DFT results

Task: estimate the ωB97M-V/SMD//B3LYP-D4 with no outer waters result for aqueous-phase [Cu(C7H5O2)(H2O)2] (T-shaped, singlet, ligand bound by 1 carboxyl O; ligand, in any protonation state: benzoate).
Answer: q_IAO(Cu) 0.73 e, intrinsic atomic orbital charge on the benzoate ligand -0.77 e, average intrinsic atomic orbital (IAO) charge per coordinated water molecule 0.02 e and q_IAO(most positive H) 0.442 e